Calculations on an ultrathin sheet of Br₂Ni (180°-twisted bilayer with Br directly above non-interfacial Br) with PBE+D3(BJ) yield an a-axis lattice constant of 3.639 Å, a mean NN distance of 2.530 Å, a thickness d from the bottommost to the topmost atom of 8.880 Å and a centre-to-centre interlayer spacing of 6.056 Å.

Calculations on hexagonal As₂BaPt₂Sr (No. 187) (2/2 superlattice) with PBE (remark: doubtful: differences from other cells or methods may come from unequal k-meshes, smearings or other settings) yield a DOS within ~0.4 eV of E_F of 0.559 states/eV per atom.

Calculations on Zn2GeSe2S2 (Fmm2) (3 + 3 superlattice) with LDA yield an average distance d_avg from Se to the 3 nearest atoms of 2.392 Å.

Calculations on tetragonal CdMgO₄Zn₂ (No. 115) (1/1 superlattice) with mBJ yield a directionally averaged hole effective mass (harmonic mean) of 1.159 mₑ.

With PBEsol, we obtain for Li2InSb (P4/mmm) an a-axis lattice constant of 3.364 Å, a unit cell dimension c of 6.996 Å, a volumetric mass density of 5.254 g/cm^3, a mean NN distance of 2.940 Å and an average distance d_avg from Sb to the 8 nearest atoms of 2.928 Å.

Calculations on Ir2Cu3Ni3 (P2/m) (1 + 1 superlattice) with PBE yield a ΔH_f of 0.08 eV/atom.

Calculations on trigonal CFLaY (No. 156) (3/3 superlattice) with PET-MAD-S 1.6 (machine-learned potential) yield an average volume per atom of 18.1 Å³/atom.

With SevenNet-0 (machine-learned potential), we obtain for trigonal ordered AlAs₀.₅P₀.₅ (No. 156) (3/3 superlattice) an average volume per atom of 22.1 Å³/atom.

With SCAN, we obtain for hexagonal ordered Ta₀.₅Nb₀.₅N (No. 187) (remark: doubtful: it includes the strain energy of another functional's geometry) a ΔH_f of -1.25 eV/atom.

Calculations on an ultrathin sheet of S₂Ta (bilayer, 180° twist, S above a hollow site) with rSCAN yield a workfunction of 6.14 eV.

Calculations on orthorhombic Fe₂NbRu₂Sc₂Ta (No. 28) (2/2 superlattice) with PBEsol yield an average volume per atom of 14.9 Å³/atom.

Calculations on tetragonal Cr₂N₄TiZr (No. 123) (1/1 superlattice) with TPSS yield a DOS within ~0.4 eV of E_F of 0.341 states/eV per atom, a near-E_F spin polarization of -3.62 % and a highest spin moment of any atom of 2.557 μB.

With LDA, we obtain for Nb2Re (Fmmm) a DOS within ~0.4 eV of E_F of 0.644 states/eV per atom.

Calculations on Sr2TiRuO6 (P4/mmm) with PBE yield a ΔH_f of -2.49 eV/atom.

Calculations on trigonal FePb₂Se₂Te (No. 156) with PBEsol yield a ΔH_f of -0.18 eV/atom.

Calculations on orthorhombic Ge₂NiPd (No. 26) with PBE yield a calculated band gap of 0.00 eV.